## Ru(C₆H₆)(TMM)/O₃ process for thermal ALD of Ru on Ru(0001), doses: 10 Pa for 2 s then 100 Pa for 10 s, with 5 s purges, tmm: trimethylenemethane
a mean-field microkinetic model on optB88-vdW//rev-vdW-DF2 (worse than guessing on published processes) results
remark: this model missed its lab check; the model has no sink for the precursor's carbon, so any that stays limits growth; self-limited growth
net Ru gain per ALD cycle at a substrate temperature of 400 °C: 4.4 atoms/nm²